Calculated properties

Compound  Space group  Functional  Result
BaSrHgSb2  Cmc2_1  r²SCAN+rVV10  shear modulus 20.3 GPa; Young's modulus 51.0 GPa; Poisson ratio 0.26; density 6.40 g/cm³; hydrostatic bulk modulus 32.8 GPa; universal anisotropy index 0.95
V2Ni8Pd  P-1  DFT (r2SCAN)  plasma frequency 2.34 eV; rms Fermi velocity 1.69 ×10⁵ m/s; resistivity times mean free path 16.7 ×10⁻¹⁶ Ω m²; lowest plasma frequency 2.06 eV; highest plasma frequency 2.55 eV; resistivity times mean free path along best axis 14.0 ×10⁻¹⁶ Ω m²
MnHfBr6  P-31c  r²SCAN+U+rVV10  electron effective mass 3.80 electron masses
LiAuI2  R-3m  r²SCAN+rVV10  electron mass (in the ab plane) 1.3 m_e; electron mass (along c) 0.14 m_e